DFT results

When a sheet of ordered Hf₀.₅Zr₀.₅S₂ in C2/c, #15 (number of layers: 1) is calculated with r2SCAN+D3(BJ)+SOC (remark: doubtful: it includes the strain energy of another functional's geometry), the energy of formation is -1.80 eV/atom.
When a (311) film of Li2 O1 (with a thickness of about 14 Å) is calculated with rVV10, the theoretical smallest direct gap is 2.731 eV.
We ran DFT (PBEsol) on a B(O) center in Ni3 O4 in I4₁/amd, #141 (1 out of 16) (remark: doubtful: a label or description may not fit the structure that was computed) and found that its mean distance from the doped site to its 4 nearest neighbours is 1.612 Å.
When Al6SbPAs4 in Cm is calculated with DFT-LDA, the hole mass (harmonic mean over directions) is 0.234 m_e.
We ran HSE06 hybrid DFT on Pb7 S4 Se3 in P1, #1 and found that its theoretical widest gap near the Fermi level is 0.674 eV and its theoretical gap between filled and empty levels is 0.674 eV.
We ran DFT-LDA on the (1 0 0) Al1 Mo1 Sb1 surface in I4mm, #107 (t_film = 8.6 Å) (remark: doubtful: it includes the strain energy of another functional's geometry) and found that its surface energy is 2.19 J/m2.
When a W(Nb) center in Mg4 N8 Nb3 Zr1 in R3̄m, #166 (1 out of 6) is calculated with r2SCAN meta-GGA, the density of states within about 0.4 eV of the Fermi level is 0.289 states/eV per atom.
When an As(S) center (site 5 of 8) in Mo1 S8 V3 in P1, #1 (1 out of 16) is calculated with rVV10, the lattice constant a is 3.232 Å, the lattice constant b is 5.608 Å, the lattice constant c is 11.97 Å, the mean distance from the doped site to its 3 nearest neighbours is 2.533 Å and the change in volume per atom is -0.037 %.
We ran r2SCAN+D4+SOC on the (010) surface of Hg3Se2Te in Cc (13.3 Å film) (remark: doubtful: it includes the strain energy of another functional's geometry) and found that its surface energy is 0.24 J/m2.
We ran v2-sregTM on the (0 0 1) Ir2 La1 Mg4 surface in P4₂/mnm, #136 (t_film = 10.0 Å) and found that its density of states within about 0.2 eV of the Fermi level is 0.458 states/eV per atom.
When the (1 0 1) Ba1 Co2 N2 surface in I4/mcm, #140 (t_film = 7.5 Å) is calculated with HSE06 hybrid DFT (remark: doubtful: it includes the strain energy of another functional's geometry), the surface energy is 0.91 J/m2.
When Fe4 Mn3 in R3m, #160 is calculated with r2SCAN+rVV10 (remark: not the ground state), the spin polarisation near the Fermi level is -51.11 % and the largest spin moment on one atom is 3.540 μB.
We ran DFT-LDA on a neutral Ge-on-Nb antisite in NbGe2 in P6422 (27-atom cell) and found that its density of states within about 0.4 eV of the Fermi level is 0.374 states/eV per atom.
We ran r2SCAN meta-GGA on the (101) surface of TiNi2Si3 in I4/mmm (7.3 Å film) and found that its mean distance to the nearest neighbour is 2.285 Å, its distance between the film's outermost nuclei is 6.202 Å and its shortest distance between two atoms is 2.186 Å.
We ran HSEsol on the (1 0 1) Au4 Rh1 surface in I4/m, #87 (t_film = 10.2 Å) and found that its work function is 5.39 eV.
We ran DFT (PBEsol) on the (0 0 1) Ga1 Mg1 Sc1 surface in Pnma, #62 (t_film = 16.6 Å) and found that its surface energy is 1.32 J/m2.
We ran DFT-LDA on the (112̄0) Bi1 Hf1 Sb1 Zr1 surface in P3̄m1, #164 (t_film = 4.1 Å) and found that its work function is 4.54 eV.
When Se2 Zr3 in I4/mmm, #139 is calculated with r2SCAN meta-GGA, the density of states within about 0.2 eV of the Fermi level is 0.304 states/eV per atom.
When Ir2ZnAl in Fm-3m is calculated with r2SCAN-L (remark: doubtful: it includes the strain energy of another functional's geometry), the energy of formation is -0.63 eV/atom.
When a B(N) center in WC-type WN (1 out of 18) is calculated with DFT (PBEsol), the substitution energy is -1.23 eV.
When Au4InPbSb2 in Fmmm is calculated with WC, the density of states within about 0.4 eV of the Fermi level is 0.436 states/eV per atom.
When a neutral Pd vacancy in PdMoP2 in P63/mmc (32-atom cell) is calculated with DFT (PBEsol), the density of states within about 0.4 eV of the Fermi level is 0.375 states/eV per atom.
We ran DFT (PBEsol) on the (1 0 0) ordered W₀.₈Mo₀.₂ surface in I4/m, #87 (t_film = 10.6 Å) and found that its theoretical band gap is 0.00 eV.
We ran DFT (PBEsol) on a Co(Cu) center in Cu1 Hf1 Mg1 Ni1 in F4̄3m, #216 (1 out of 8) and found that its substitution energy is -0.31 eV.